compound	case	theory	remark	result
F_i in a-InGaZnO₄ (quench rate 270 K/ps)	site where it relaxes to a fluoride ion in the -1 charge state, d(F–Zn) = 2.21 Å, d(F–In) = 2.21, 2.28 Å, E_F = E_C, μ_F = ½E(F₂)	HISS	a learned potential made the glass; not checked against measurements; one site in one model	formation energy of the defect in the -1 charge state -3.58 eV
interstitial fluorine in amorphous indium gallium zinc oxide (In:Ga:Zn = 3:1:1)	fluoride site at q = -1, F–In bond lengths 2.15 and 2.27 Å, Fermi level at the CBM, referenced to ½F₂	HISS	a learned potential made the glass; not checked against measurements; one site in one model	formation energy of the defect in the -1 charge state -3.78 eV
CH₃C(O)NCH on the (101̄5) surface of ruthenium	-	RPBE//rev-vdW-DF2	the same calculation in rev-vdW-DF2 missed its lab check	ΔE_form (ref. CH₄(g), NH₃(g), H₂O(g), H₂(g)) 3.95 eV
Mo(PF₂)(PF₃)₂ on the (110) surface of molybdenum	-	r²SCAN+rVV10//rev-vdW-DF2	the same calculation in rev-vdW-DF2 missed its lab check	ΔE_f [Mo(s), HF(g), PH₃(g), H₂(g) reference] -7.81 eV
SiCl₂CH₃ on the (110) surface of tungsten	-	RPBE//rev-vdW-DF2	the same calculation in rev-vdW-DF2 missed its lab check	ΔE_form (ref. CH₄(g), SiH₄(g), HCl(g), H₂(g)) -2.14 eV
SiIN(C(CH3)(NCH3))(CH3) adsorbed on Si-terminated IrSi(011) (axes b < a < c)	-	RPBE//rev-vdW-DF2	the same calculation in rev-vdW-DF2 missed its lab check	E_f vs. CH₄(g), NH₃(g), SiH₄(g), HI(g) and H₂(g) 2.66 eV
Rh(C₂H₅)F adsorbate on the Al/Rh-terminated RhAl(110) facet	-	rev-vdW-DF2	this method missed its lab check	ΔE_f [Rh(s), CH₄(g), HF(g), H₂(g) reference] 1.34 eV
one added water molecule (whole or as two hydroxyls) in amorphous In-Ga-Zn oxide (In:Ga:Zn = 2:1:2)	at a site beside a void where it rests at charge 0 as a whole molecule, with O bonded to Zn at 2.07 Å, Fermi level at the conduction band minimum, against water vapour	HSE06	a learned potential made the glass; not checked against measurements, and a related check on crystals missed; without dispersion; one site in one model	formation energy of the defect in the 0 charge state -0.28 eV
interstitial H near the Si(001)/HfO₂ interface	0.6 Å into the Si from interface 1, the upper (001) face of Si against HfO2, bonded to 1 O at charge +1, bonded to 1 Hf + 1 Si at charge -1, Fermi level at the VBM of Si, against H2 molecules	r2SCAN	one site in one model; its depth differs with its charge; not checked against measurements	formation energy, charge state +1 -0.66 eV
cyclo[C(CH₂CH₃)(SiH)CHCHCHCH] adsorbate on the Si-terminated (111) surface of NiSi₂	-	rev-vdW-DF2	this method missed its lab check	formation energy relative to CH₄(g), SiH₄(g) and H₂(g) 5.89 eV
F at an interstitial site in amorphous In-Zn oxide (In:Zn = 1:2 at. ratio)	site where it relaxes to a fluoride ion in the -1 charge state, d(F–Zn) = 2.03 Å, d(F–In) = 2.33, 2.36 Å, E_F = E_C, μ_F = ½E(F₂)	DD-PBE0	a learned potential made the glass; not checked against measurements; one site in one model	formation energy of the defect in the -1 charge state -3.12 eV
CHCHCHCHCC adsorbed on the Mo/N-terminated (001) surface of β-Mo₂N	-	optB88-vdW//rev-vdW-DF2	the same calculation in rev-vdW-DF2 missed its lab check	formation energy (reference species: CH₄(g), H₂(g)) 5.55 eV
Rh(cyclo[C(CHCH3)CHCHCHCH]) adsorbed on Rh(111) precovered with 4.0 N per nm²	1.01 nm² cell	r²SCAN+rVV10//rev-vdW-DF2	the same calculation in rev-vdW-DF2 missed its lab check on clean surfaces; the slab's lower magnetic state isn't used	formation energy E_f with respect to solid rhodium and gaseous CH₄ and H₂ 7.05 eV
Al(Me-amd) adsorbed on Co(0001)	Me-amd: N,N'-dimethylacetamidinate	r²SCAN+rVV10//rev-vdW-DF2	the same calculation in rev-vdW-DF2 missed its lab check	ΔE_f [Al(s), CH₄(g), NH₃(g), H₂(g) reference] 2.53 eV
P2 on Al-terminated θ-CuAl₂(001)	-	RPBE//rev-vdW-DF2	the same calculation in rev-vdW-DF2 missed its lab check; the surface itself rearranges; some starts fell apart, so it may be short-lived	formation energy (reference species: PH₃(g), H₂(g)) -1.28 eV
CHOH* on Si-terminated Mo₃Si(110)	-	optB88-vdW//rev-vdW-DF2	the same calculation in rev-vdW-DF2 missed its lab check	formation energy relative to CH₄(g), H₂O(g) and H₂(g) 1.44 eV
N_O in amorphous In-Ga oxide (In:Ga = 2:1)	O site with d(O–Ga) = 1.90 Å and d(O–In) = 2.14, 2.20, 2.43 Å in the defect-free cell, ε_F at CBM, μ = ½E(N₂) and ½E(O₂)	HSE06	a learned potential made the glass; not checked against measurements, and a related check on crystals missed; a single hole may be bound too weakly; one site in one model	formation energy of the defect in the 0 charge state 4.94 eV
interstitial N₂ molecule in a-InGaZnO of composition In:Ga:Zn = 3:2:1	at a void-edge site hosting molecular N₂ at q = 0, neither N coordinated to a metal, E_F = E_C, N₂ gas reference	DD-PBE0	a learned potential made the glass; not checked against measurements; without dispersion; one site in one model	formation energy of the defect in the 0 charge state 1.60 eV
CF₃CO on the (111) surface of iridium	-	RPBE//rev-vdW-DF2	the same calculation in rev-vdW-DF2 missed its lab check	ΔE_form (ref. H₂O(g), CH₄(g), HF(g), H₂(g)) 4.97 eV
PtCl2(CO) adsorbed on Si-terminated PtSi(011) (axes b < a < c)	-	r²SCAN+rVV10//rev-vdW-DF2	the same calculation in rev-vdW-DF2 missed its lab check	formation energy relative to Pt(s), CH₄(g), H₂O(g), HCl(g) and H₂(g) 0.00 eV
CH₃N(CH₂)NH₂ on the (111) surface of copper	-	rev-vdW-DF2	this method missed its lab check	formation energy relative to CH₄(g), NH₃(g) and H₂(g) 3.27 eV
SiF₃ adsorbate on the Ni/Si-terminated NiSi(111) facet	-	r²SCAN+rVV10//rev-vdW-DF2	the same calculation in rev-vdW-DF2 missed its lab check	formation energy relative to HF(g), SiH₄(g) and H₂(g) -5.03 eV
interstitial H near Si₃N₄ on polar Al₀.₂₅Ga₀.₇₅N faces	5.0 Å into the amorphous Si3N4 from interface 1, the metal face, (0001), of Al0.25Ga0.75N against Si3N4, bonded to 1 N at charge +1, bonded to 1 Si at charge -1, Fermi level at the VBM of Al0.25Ga0.75N, against H2 molecules	HISS	one site in one model; not checked against measurements	formation energy, charge state 0 2.14 eV; formation energy, charge state -1 4.06 eV
Ti(NH2)CpCl3 adsorbed on N/Ti-terminated TiN(100)	-	RPBE//rev-vdW-DF2	the same calculation in rev-vdW-DF2 missed its lab check	formation energy relative to Ti(s), CH₄(g), HCl(g), NH₃(g) and H₂(g) 0.59 eV
an interstitial H2 molecule in amorphous Ga-Zn oxide (Ga:Zn = 1:1)	mean over sites beside voids, Fermi level at the conduction band minimum, against H2 gas	HISS	a learned potential made the glass; not checked against measurements	defect formation energy ΔE_f (charge state 0, H₂ not dissociated) 0.17 eV
oxygen vacancy (V_O) in the vicinity of the GeO₂/Ge(001) interface	a-GeO₂, 2.5 Å from interface 2, 2-Ge-bonded site, E_F at Ge VBM, chemical potential from the O₂ molecule	HISS	one site in one model; not checked against measurements	formation energy, charge state +2 5.24 eV; formation energy, charge state 0 3.99 eV; formation energy, charge state -1 5.43 eV
CHCC adsorbate on the Co/Si-terminated CoSi₂(110) facet	-	r²SCAN+rVV10//rev-vdW-DF2	the same calculation in rev-vdW-DF2 missed its lab check	formation energy (reference species: CH₄(g), H₂(g)) 4.65 eV
ScHI₂ adsorbate on the Al/Sc-terminated Al₃Sc(111) facet	-	rev-vdW-DF2	this method missed its lab check	formation energy E_f with respect to solid scandium and gaseous HI and H₂ -5.42 eV
Rh(cyclo[CCHCHCHCH])(C2H4)2 adsorbed on Si-terminated MnP-type RhSi(011) (axes b < a < c)	-	r²SCAN+rVV10//rev-vdW-DF2	the same calculation in rev-vdW-DF2 missed its lab check	formation energy E_f with respect to solid rhodium and gaseous CH₄ and H₂ 9.63 eV
NiO(tmeda) adsorbed on Ni(111)	tmeda: tetramethylethylenediamine	RPBE//rev-vdW-DF2	the same calculation in rev-vdW-DF2 missed its lab check	formation energy relative to Ni(s), CH₄(g), NH₃(g), H₂O(g) and H₂(g) 7.61 eV
Ti(CH3)2Cp adsorbed on Si-terminated TiSi(210) (axes b < c < a)	-	rev-vdW-DF2	this method missed its lab check	formation energy E_f with respect to solid titanium and gaseous CH₄ and H₂ 4.55 eV
nitrogen vacancy (V_N) in the vicinity of the Si₃N₄/Si(111) interface	a-Si₃N₄, 4.2 Å from interface 2, 3-Si-bonded site, E_F at Si VBM, chemical potential from the N₂ molecule	HISS	one site in one model; includes a wider rearrangement of the stack; not checked against measurements	formation energy, charge state +1 1.98 eV